First-principles data

Pd<sub>3</sub>La<sub>4</sub>O<sub>8</sub> (space group I4/mmm, #139), (001) in-plane biaxial strain of +0.8%; MACE-MPA-0 (machine-learned potential) (remark: without LO-TO splitting); maximum zone-center phonon frequency (no LO-TO splitting) 519 cm-1
CdAg<sub>2</sub>GeS<sub>4</sub> (space group I-42m, #121), uniaxial [100] strain of -1%; PET-OMat-S (machine-learned potential); wavenumber of the lowest-lying optical phonon at the Brillouin zone centre (negative if imaginary) 38.53 cm-1
Pd<sub>3</sub>CuW<sub>2</sub> (space group Pmm2, #25); r²SCAN; formation energy from the elements 0.07 eV/atom
ordered ZrIn<sub>0.5</sub>Al<sub>0.5</sub> (space group P4/mmm, #123); PET-OMAD-S (machine-learned potential); formation energy from the elements -0.44 eV/atom
CoV<sub>2</sub> (space group Fmmm, #69); r²SCAN; ρ<sub>calc</sub> 7.393 g/cm^3; mean distance to the closest neighbouring atom 2.409 Å; a 3.154 Å; unit-cell parameter b 3.999 Å; cell length c 11.46 Å; ⟨d⟩ from the Co site to its 12 NNs 2.553 Å
PdPtTa<sub>2</sub> (space group Cmmm, #65), (001) in-plane biaxial strain of +1.5%; PET-OMat-S (machine-learned potential); atomic volume 16.8 Å^3/atom
CdZnPt<sub>8</sub>Co<sub>2</sub> (space group I4/mmm, #139), at a pressure of 15 GPa; r²SCAN; density of electronic states g(E) within roughly 0.4 eV on either side of the Fermi level 0.622 states/eV per atom; spin polarization near the Fermi level -31.73 %; max. atomic spin moment m<sub>s</sub> 2.190 μB
ZrGe2O6 (space group Cm); r²SCAN; calculated VBM–CBM gap 4.40 eV